Calculated properties

orthorhombic Ag2SnTe2S (space group Cmc2_1), n-type conduction by HSE06 + spin-orbit coupling → maximum S²σ/τ at 300 K 5.7 ×10¹⁰ W/(m K² s), maximum S²σ/τ at 600 K 11 ×10¹⁰ W/(m K² s), maximum S²σ/τ at 900 K 15 ×10¹⁰ W/(m K² s)
trigonal Ca2MgS3 (space group P-3m1) by DFT-r2SCAN → max. polar LO freq. 368 1/cm
tetragonal La2HfN2S2 (space group I4/mmm) by r²SCAN + spin-orbit coupling (remark: The undoped crystal's own electrons and holes change the coefficient by 10 μV/K or more up to 10¹⁸ per cm³ at 900 K, and the second set's often at heavier doping and lower temperature too. Those values hang on the gap, and on giving electrons and holes the same relaxation time. r2SCAN usually makes a gap too narrow. HSE06 gives these bands a gap of 1.62 eV) → Seebeck coefficient at zero doping and 600 K with 1/τ(E) ∝ DOS(E) 121 uV/K, Seebeck coefficient at zero doping and 900 K with 1/τ(E) ∝ DOS(E) 139 uV/K
tetragonal platinous sulfide (space group P4_2/m), p-type carriers by r²SCAN + spin-orbit coupling (remark: The undoped crystal's own electrons and holes change the coefficient by 10 μV/K or more up to 10¹⁹ per cm³ at 600 K and up to 10²⁰ at 900 K, and the second set's often at heavier doping and lower temperature too. Those values, of which some even have their sign reversed, hang on the gap, and on giving electrons and holes the same relaxation time. r2SCAN usually makes a gap too narrow. HSE06 gives these bands a gap of 1.19 eV) → Seebeck coefficient (1e+18 cm⁻³ doping, 900 K) -71 uV/K, Seebeck coefficient (1e+19 cm⁻³ doping, 900 K) -10 uV/K, Seebeck coefficient (1e+20 cm⁻³ doping, 900 K) 317 uV/K, Seebeck coefficient (1e+21 cm⁻³ doping, 900 K) 215 uV/K
CdI2-type VCl2 (space group P-3m1), at 600 K by r²SCAN+U+rVV10 → frequency at 50% cumulative lattice thermal conductivity for 100 nm grains 84 1/cm, frequency at 90% cumulative lattice thermal conductivity for 100 nm grains 143 1/cm
Tl4V2O7 (space group P-3m1), electrons by HSE06 + spin-orbit coupling → Seebeck coefficient (1e+18 cm⁻³ doping, 600 K) -619 uV/K, Seebeck coefficient (1e+19 cm⁻³ doping, 600 K) -421 uV/K, Seebeck coefficient (1e+20 cm⁻³ doping, 600 K) -226 uV/K, Seebeck coefficient (1e+21 cm⁻³ doping, 600 K) -85 uV/K
orthorhombic ScSbTe3 (space group Pnma), T = 600 K by r²SCAN+rVV10 → κ_lat 0.57 W m⁻¹ K⁻¹, isotopically pure lattice thermal conductivity 0.57 W m⁻¹ K⁻¹, polycrystalline lattice thermal conductivity (100 nm grain size) 0.49 W m⁻¹ K⁻¹, phononic thermal diffusivity 0.45 mm²/s, volumetric specific heat at constant volume 1.27 MJ/(m³ K), heat-capacity-weighted relative anharmonic linewidth (% of phonon frequency) 5.1
orthorhombic Ti3O3N2 (space group Cmcm) by DFT-r2SCAN → ν of the strongest IR band 410 1/cm, band strength A of the most intense IR absorption 7609 km/mol, total IR intensity 19634 km/mol, max. polar LO freq. 839 1/cm